Calculated properties

Q: What does r2SCAN give for an O atom (of a hydroxyl; neighbours In at 2.21 Å (which has 6 O), In at 2.33 Å (6 O), In at 2.44 Å (5 O); H at 1.005 Å; 1.01 Å from the defect) at interstitial H (charge +1; as a hydroxyl; nearest metals In at 2.5 Å, In at 2.6 Å, In at 2.7 Å, In at 2.7 Å and In at 3.0 Å) in amorphous In-Ga-Zn oxide (In:Ga:Zn = 5:1:3) (remark: such values missed their lab check; a learned potential made the glass)?
A: The C_Q(¹⁷O) is -3.75 MHz and the EFG tensor asymmetry is 0.47.

Task: estimate the r2SCAN result for an O atom (bonded to 1 In, 1 Ga and 2 Zn; 3.16 Å from the defect) at an O vacancy (charge 0; the missing O was bonded to 1 Ga and 3 Zn; nearest metals Ga at 1.6 Å, Zn at 1.8 Å, Zn at 1.8 Å, Zn at 3.1 Å and Ga at 3.4 Å) in amorphous InGaZnO4 quenched at 3 K/ps (remark: such values missed their lab check; a learned potential made the glass).
Answer: C_Q(¹⁷O) 2.73 MHz and EFG tensor asymmetry 0.35

Q: What does HSE06 on r²SCAN geometries give for an O atom (bonded to 1 In and 2 Ga; 3.58 Å from the defect) at interstitial H (charge -1; as H on metal; nearest metals Ga at 1.7 Å, In at 2.0 Å, Ga at 2.7 Å, In at 3.3 Å and In at 3.3 Å) in amorphous InGaO_x (In/Ga = 1/1) (remark: such values missed their lab check; a learned potential made the glass; usually not the lowest form at this charge)?
A: The C_Q(¹⁷O) is 4.73 MHz.

Task: estimate the HSE06 on r²SCAN geometries result for an O atom (neighbours In at 2.13 Å (which has 5 O), In at 2.21 Å (5 O), In at 2.23 Å (6 O), In at 2.27 Å (6 O); 2.52 Å from the defect) at interstitial H (charge -1; as H on metal; nearest metals Zn at 1.5 Å, In at 2.0 Å, In at 3.3 Å, Zn at 3.6 Å and In at 3.7 Å) in a-In–Ga–Zn–O with cation ratio In:Ga:Zn = 1:1:2 (remark: such values missed their lab check; a learned potential made the glass; usually not the lowest form at this charge; includes a lasting rearrangement of the glass).
Answer: C_Q(¹⁷O) -3.51 MHz and EFG tensor asymmetry 0.43

Q: What does HSE06 on r²SCAN geometries give for an O atom (bonded to 1 In and 2 Ga; 2.70 Å from the defect) at interstitial H (charge -1; as H on metal; nearest metals In at 1.8 Å, Ga at 2.7 Å, Ga at 2.7 Å, Zn at 2.8 Å and Zn at 2.9 Å) in amorphous In-Ga-Zn oxide (In:Ga:Zn = 1:3:2) (remark: such values missed their lab check; a learned potential made the glass; usually not the lowest form at this charge)?
A: The C_Q(¹⁷O) is 5.89 MHz.

Q: What does HSE06 on r²SCAN geometries give for an O atom (bonded to 3 In and 1 Ga; 3.78 Å from the defect) at interstitial H (charge -1; as H on metal; nearest metals In at 1.8 Å, In at 2.1 Å, Ga at 2.9 Å, In at 3.0 Å and Ga at 3.4 Å) in a-In–Ga–Zn–O with cation ratio In:Ga:Zn = 2:3:1 (remark: such values missed their lab check; a learned potential made the glass; usually not the lowest form at this charge)?
A: The C_Q(¹⁷O) is -2.46 MHz.

Q: What does r2SCAN give for an O atom (bonded to 2 In, 1 Ga and 1 Zn; to 2 In and 1 Ga without the defect; 2.51 Å from the defect) at an O vacancy holding two H (charge +2; as one H on metal and a hydroxyl; the missing O was bonded to 2 In, 1 Ga and 1 Zn; nearest metals In at 2.1 Å, Zn at 2.2 Å, In at 2.2 Å, Ga at 2.4 Å and Ga at 3.7 Å) in amorphous In-Ga-Zn oxide (In:Ga:Zn = 10:1:1) (remark: such values missed their lab check; a learned potential made the glass)?
A: The C_Q(¹⁷O) is -3.03 MHz and the EFG tensor asymmetry is 0.66.

Task: estimate the HSE06 on r²SCAN geometries result for an O atom (bonded to 2 In and 1 Ga; 4.00 Å from the defect) at interstitial H (charge +1; as a hydroxyl; nearest metals In at 2.6 Å, In at 2.6 Å, Ga at 2.8 Å, In at 2.8 Å and In at 3.2 Å) in amorphous In-Ga oxide (In:Ga = 3:1) (remark: such values missed their lab check; a learned potential made the glass; includes a lasting rearrangement of the glass).
Answer: C_Q(¹⁷O) 4.33 MHz

Task: estimate the HSE06 on r²SCAN geometries result for an O atom (bonded to 2 In and 1 Ga; 2.53 Å from the defect) at interstitial H (charge -1; as H on metal; nearest metals Ga at 1.5 Å, Ga at 2.6 Å, Ga at 2.9 Å, In at 2.9 Å and In at 3.3 Å) in amorphous InGaO_x (In/Ga = 2/1) (remark: such values missed their lab check; a learned potential made the glass; usually not the lowest form at this charge; includes a lasting rearrangement of the glass).
Answer: C_Q(¹⁷O) 6.06 MHz

Q: What does HSE06 on r²SCAN geometries give for an O atom (bonded to 3 In and 1 Zn; 3.29 Å from the defect) at interstitial H (charge -1; as H on metal; nearest metals In at 1.7 Å, In at 2.1 Å, In at 3.1 Å, In at 3.5 Å and Ga at 4.0 Å) in amorphous In-Ga-Zn oxide (In:Ga:Zn = 3:1:1) (remark: such values missed their lab check; a learned potential made the glass; usually not the lowest form at this charge; includes a lasting rearrangement of the glass)?
A: The C_Q(¹⁷O) is -1.51 MHz.

Task: estimate the HSE06 on r²SCAN geometries result for an O atom (bonded to 2 In and 1 Ga; 3.31 Å from the defect) at interstitial H (charge -1; as a hydroxyl; nearest metals Zn at 2.4 Å, Zn at 2.5 Å, In at 2.6 Å, In at 2.6 Å and In at 2.7 Å) in a-In–Ga–Zn–O with cation ratio In:Ga:Zn = 2:1:3 (remark: such values missed their lab check; a learned potential made the glass; metals trap two of the electrons, and in HSE06 such forms are almost never as stable as charge +1; includes a lasting rearrangement of the glass).
Answer: C_Q(¹⁷O) 5.01 MHz

Task: estimate the r²SCAN with semicore states result for an O atom (bonded to 1 Ga and 3 Zn at 1.97 to 2.11 Å) in a-In–Ga–Zn–O with cation ratio In:Ga:Zn = 4:2:3 (no defects, quench #5) (remark: such values missed their lab check; a learned potential made the glass).
Answer: C_Q(¹⁷O) 4.34 MHz

Q: What does HSE06 on r²SCAN geometries give for an O atom (bonded to 2 In and 1 Ga; 2.72 Å from the defect) at an O vacancy (charge +2; the missing O was bonded to 1 In and 2 Ga; nearest metals Ga at 2.1 Å, In at 2.4 Å, Ga at 2.5 Å, Ga at 3.2 Å and Ga at 3.4 Å) in amorphous In-Ga-Zn oxide (In:Ga:Zn = 1:2:1) (remark: such values missed their lab check; a learned potential made the glass)?
A: The C_Q(¹⁷O) is 6.11 MHz.

Task: estimate the LAK on r²SCAN geometries result for an O atom (bonded to 1 In and 3 Zn at 1.94 to 2.22 Å) in a-In–Ga–Zn–O with cation ratio In:Ga:Zn = 1:1:4 (no defects, quench #1) (remark: such values missed their lab check; a learned potential made the glass).
Answer: C_Q(¹⁷O) 1.83 MHz

Q: What does LAK on r²SCAN geometries give for an O atom (bonded to 2 In and 2 Zn; 3.46 Å from the defect) at interstitial H (charge +1; as a hydroxyl; nearest metals Zn at 2.5 Å, Zn at 2.5 Å, In at 2.8 Å, In at 2.9 Å and In at 3.1 Å) in amorphous InZnO_x (In/Zn = 1/1) (remark: such values missed their lab check; a learned potential made the glass)?
A: The C_Q(¹⁷O) is 2.16 MHz.

Q: What does HSE06 on r²SCAN geometries give for an O atom (bonded to 2 In, 1 Ga and 1 Zn at 1.89 to 2.28 Å) in a-In–Ga–Zn–O with cation ratio In:Ga:Zn = 2:1:1 (no defects, quench #2) (remark: such values missed their lab check; a learned potential made the glass)?
A: The C_Q(¹⁷O) is -2.11 MHz.